DFT results

compound; symmetry; functional; result
monoclinic V2PuRbO8; C2/m, #12; r2SCAN+U; "mean Bader basin volume (Rb) 27.9 Å³; mean Bader basin volume (Pu) 14.8 Å³; mean Bader basin volume (V) 7.8 Å³; mean Bader basin volume (O) 18.5 Å³"
orthorhombic InZn2La2; Cmmm, #65; DFT-r2SCAN; "reflectance (450 nm) 56 %; reflectance (550 nm) 58 %; reflectance (633 nm) 57 %; reflectance (650 nm) 56 %"
MnNb(PO4)2; P21/m; r2SCAN+U; "other spins edge below the valence band top 1.42 eV; other spins edge above the conduction band bottom 0.47 eV"
orthorhombic Au4LaSr; Immm, #71; DFT-r2SCAN; volume 24.9 Å³ per atom
monoclinic HgPbTl2Br4; C2/m, #12; r2SCAN+rVV10 shifted to the HSE06 gap; "refractive index at long wavelengths 2.41; electronic permittivity 5.81; refractive index at 589 nm 2.60; birefringence at long wavelengths 0.139; birefringence at 589 nm 0.204; onset of direct absorption at 1 per μm 2.76 eV"
monoclinic VMn5O12; C2/m, #12; r2SCAN+U+rVV10; "hole mass (along b) 4.6 m_e; hole mass (at 4° from the normal to the bc plane) 23 m_e"
NbVC2; R-3m; DFT-r2SCAN; net magnetic moment 0.00 μB per atom
Ni9Ga2S2; I-4m2; DFT-r2SCAN; "plasma frequency 2.64 eV; rms Fermi velocity 2.32 ×10⁵ m/s; resistivity times mean free path 18.5 ×10⁻¹⁶ Ω m²; lowest plasma frequency 2.02 eV; highest plasma frequency 2.89 eV; resistivity times mean free path along best axis 15.5 ×10⁻¹⁶ Ω m²"
1:2 ordered perovskite Ta2ZnBa3O9; -; DFT-r2SCAN; mean electron effective mass 1.00 electron masses
monoclinic ordered Cs0.5Rb0.5IO3; Pm, #6; r2SCAN shifted to the HSE06 gap; "refractive index at long wavelengths 1.86; electronic permittivity 3.46; refractive index at 589 nm 1.91; birefringence at long wavelengths 0.114; birefringence at 589 nm 0.130; Abbe number 25"
Pd2AlSn; P4/mmm; DFT-r2SCAN; "mean Bader basin volume (Pd) 20.0 Å³; mean Bader basin volume (Al) 6.4 Å³; mean Bader basin volume (Sn) 19.1 Å³"
cubic PaCoBa2O6; Fm-3m, #225; DFT-HSE06; "calculated least direct gap 4.40 eV; calculated band gap with spin-orbit coupling 4.37 eV"
orthorhombic Ga3Rh4Mn; Pmmm, #47; DFT-r2SCAN; "absorption of a small sphere in water (400 to 700 nm) 14 μm²/μm³; absorption of a small sphere in water (700 to 1350 nm) 5.7 μm²/μm³"
rhombohedral TaCr2LiO6; R3, #146; r2SCAN+U; volume 10.2 Å³ per atom
monoclinic Ga2BaGeO6; C2/c, #15; DFT-r2SCAN; density 4.85 g/cm³
monoclinic Sn3PbS6; P21/m, #11; r2SCAN+rVV10; "mean Bader basin volume (Pb) 23.3 Å³; mean Bader basin volume (Sn) 18.4 Å³; mean Bader basin volume (S) 27.1 Å³"
rhombohedral UY3Tl3Te8; R-3m, #166; r2SCAN+rVV10; volume 36.1 Å³ per atom
tetragonal GaCu2YSi; I4mm, #107; DFT-r2SCAN; "field gradient Vzz (Ga) 0.66 ×10²¹ V/m²; field gradient's asymmetry (Ga) 0.00; quadrupole coupling size (Ga) 2.74 MHz; highest NQR line (Ga) 1.37 MHz; field gradient Vzz (Si) 2.11 ×10²¹ V/m²; field gradient's asymmetry (Si) 0.00"
orthorhombic Ta2C; Pbcn, #60; DFT-r2SCAN; "reflectance (450 nm) 47 %; reflectance (550 nm) 49 %; reflectance (633 nm) 51 %; reflectance (650 nm) 51 %"
orthorhombic Pb3BaS4; Cmmm, #65; DFT-HSE06; "calculated least direct gap 1.36 eV; calculated band gap with spin-orbit coupling 0.67 eV; calculated least direct gap with spin-orbit coupling 0.67 eV"
SrIr6In6; Immm; DFT-r2SCAN; "states at the Fermi level per eV per atom of its element (Sr 4d) 0.42; states at the Fermi level per eV per atom of its element (Ir 5d) 1.02; states at the Fermi level per eV per atom of its element (In 5s) 0.090; states at the Fermi level per eV per atom of its element (In 5p) 0.31"
triclinic C9H10O4; P1, #1; r2SCAN+rVV10; "elastic constant (C45) -0.6 GPa; elastic constant (C46) 4.7 GPa; elastic constant (C56) -0.9 GPa"
Rb2SnBr2Cl4; I4/mmm; r2SCAN+rVV10; volume 29.7 Å³ per atom
monoclinic ScAc2K3S6; C2/m, #12; r2SCAN with spin–orbit coupling; "valence spin splitting 0.00 meV; valence spin splitting coefficient α 0.00 eV Å; conduction spin splitting 0.00 meV; conduction spin splitting coefficient α 0.00 eV Å"